Computed values

Compound & Symmetry & Case & Theory & Remark & Electron effective mass m* [m₀] \\
\hline
NaLiMn2O4 & P2/m, no. 10 & - & DFT (PBE) & - & 1.86 \\
Ga5Al2PAs6 & R3m, no. 160 & - & DFT (PBEsol) & - & 0.05 \\
MnPS3 & C2/m, no. 12 & - & rev-vdW-DF2 & - & 1.84 \\
Ba4Y2ScGaSe10 & Cm & - & optB88-vdW & doubtful & 0.47 \\
PbSb2O6-type SrSb2O6 & - & under uniaxial strain of -3% in the [0001] direction & PBE+D3(BJ) & - & 0.40 \\
BiSb5Te9 & - & sheet, +0.5% uniaxial strain along a shortest lattice vector & WC & - & 0.09 \\
Ba2SrWO6 & R-3, no. 148 & - & DFT (PBEsol) & - & 0.80 \\
Bi2RuTiO6 & R-3, no. 148 & - & DFT (PBEsol) & doubtful: the gap is so narrow that the bands may be inverted & 0.26 \\